Calculated properties

Task: estimate the AMSET (r²SCAN's bands fitted to HSE06's, with spin-orbit coupling) result for BeO [Pbam] (temperature: 300, bands: hse06, carriers: holes, doping: 19).
Answer: hole mobility at room temperature (AMSET) 164 cm2/V·s, AMSET-calculated p-type mobility at room temperature along the axis with the second-highest mobility 68 cm2/V·s, relative contribution of polar optical phonons to hole scattering in the pure crystal at room temperature 77 %, hole mobility at p = 10¹⁹ cm⁻³ and 300 K (AMSET) 26 cm2/V·s, AMSET electrical conductivity at room temperature for a hole concentration of 10¹⁹ cm⁻³ 42 S/cm and p-type Seebeck coefficient S (10¹⁹ cm⁻³, 300 K, AMSET) 373 μV K⁻¹

Task: estimate the AMSET without the carriers' screening of phonons (r²SCAN's bands fitted to HSE06's, with spin-orbit coupling) result for RhLiS2 [R-3m] (temperature: 300, bands: hse06, carriers: holes, doping: 19).
Answer: hole mobility at room temperature (AMSET) 9 cm2/V·s, AMSET-calculated p-type mobility at room temperature along the axis with the second-highest mobility 11 cm2/V·s, relative contribution of polar optical phonons to hole scattering in the pure crystal at room temperature 88 %, Fröhlich scattering rate for holes in the pristine material at room temperature 104.5 per ps, hole mobility at p = 10¹⁹ cm⁻³ and 300 K (AMSET) 7 cm2/V·s and AMSET electrical conductivity at room temperature for a hole concentration of 10¹⁹ cm⁻³ 11 S/cm

Task: estimate the AMSET in r²SCAN with spin-orbit coupling result for Mg2SrN2 [P-3m1].
Answer: hole mobility at room temperature (AMSET) 14 cm2/V·s and p-type Seebeck coefficient S (10¹⁹ cm⁻³, 300 K, AMSET) 429 μV K⁻¹

In the lab, Cu2SrO2 (I41/amd) shows a hole mobility of 0.46 cm²/(V s) (p-type, activated transport).
Q: What does AMSET (r²SCAN's bands fitted to HSE06's, with spin-orbit coupling) give for Cu2SrO2 [I41/amd] (temperature: 300, bands: hse06, carriers: holes, doping: 19)?
A: The hole mobility at room temperature (AMSET) is 2 cm2/V·s, the AMSET-calculated p-type mobility at room temperature along the axis with the second-highest mobility is 2 cm2/V·s, the relative contribution of polar optical phonons to hole scattering in the pure crystal at room temperature is 98 %, the Fröhlich scattering rate for holes in the pristine material at room temperature is 270.1 per ps, the hole mobility at p = 10¹⁹ cm⁻³ and 300 K (AMSET) is 2 cm2/V·s and the AMSET electrical conductivity at room temperature for a hole concentration of 10¹⁹ cm⁻³ is 3 S/cm.

Task: estimate the AMSET (r²SCAN's bands fitted to HSE06's, with spin-orbit coupling) result for Be2ZnS3 [Pmn21] (temperature: 300, bands: hse06, carriers: holes, doping: 19).
Answer: hole mobility at room temperature (AMSET) 96 cm2/V·s, AMSET-calculated p-type mobility at room temperature along the axis with the second-highest mobility 63 cm2/V·s, relative contribution of polar optical phonons to hole scattering in the pure crystal at room temperature 85 %, Fröhlich scattering rate for holes in the pristine material at room temperature 24.4 per ps, hole mobility at p = 10¹⁹ cm⁻³ and 300 K (AMSET) 40 cm2/V·s and AMSET electrical conductivity at room temperature for a hole concentration of 10¹⁹ cm⁻³ 63 S/cm

Task: estimate the AMSET (r²SCAN's bands fitted to HSE06's, with spin-orbit coupling) result for Be2CuBS4 [Pc] (temperature: 300, bands: hse06, carriers: holes, doping: 19).
Answer: hole mobility at room temperature (AMSET) 219 cm2/V·s, AMSET-calculated p-type mobility at room temperature along the axis with the second-highest mobility 109 cm2/V·s, relative contribution of polar optical phonons to hole scattering in the pure crystal at room temperature 85 %, Fröhlich scattering rate for holes in the pristine material at room temperature 8.5 per ps, hole mobility at p = 10¹⁹ cm⁻³ and 300 K (AMSET) 48 cm2/V·s and AMSET electrical conductivity at room temperature for a hole concentration of 10¹⁹ cm⁻³ 76 S/cm

Q: What does AMSET (r²SCAN's bands fitted to HSE06's, with spin-orbit coupling) give for Ga2GeI2 [I-4m2] (temperature: 300, bands: hse06, carriers: holes, doping: 19)?
A: The hole mobility at room temperature (AMSET) is 23 cm2/V·s, the AMSET-calculated p-type mobility at room temperature along the axis with the second-highest mobility is 29 cm2/V·s, the relative contribution of polar optical phonons to hole scattering in the pure crystal at room temperature is 94 %, the Fröhlich scattering rate for holes in the pristine material at room temperature is 84.4 per ps, the hole mobility at p = 10¹⁹ cm⁻³ and 300 K (AMSET) is 32 cm2/V·s and the AMSET electrical conductivity at room temperature for a hole concentration of 10¹⁹ cm⁻³ is 51 S/cm.

Task: estimate the AMSET (r²SCAN's bands fitted to HSE06's, with spin-orbit coupling) result for Ti4Pb3BaO12 [I4mm] (temperature: 300, bands: hse06, carriers: holes, doping: 19).
Answer: hole mobility at room temperature (AMSET) 41 cm2/V·s, AMSET-calculated p-type mobility at room temperature along the axis with the second-highest mobility 50 cm2/V·s, relative contribution of polar optical phonons to hole scattering in the pure crystal at room temperature 66 %, Fröhlich scattering rate for holes in the pristine material at room temperature 44.4 per ps, hole mobility at p = 10¹⁹ cm⁻³ and 300 K (AMSET) 62 cm2/V·s and AMSET electrical conductivity at room temperature for a hole concentration of 10¹⁹ cm⁻³ 100 S/cm